HSE06+D3 run on C5H9NSe3S (P1) finished: electron effective mass = 1.75 m0
r²SCAN run on intermetallic ZnSnBi2 (Pmmn), under uniaxial strain of +2% in the [001] direction finished: average DOS within approximately ±0.2 eV of the Fermi level = 0.464 states/eV per atom, elastic strain energy = 1.473 meV per atom, σ_uniaxial (tensile > 0) = 0.672 GPa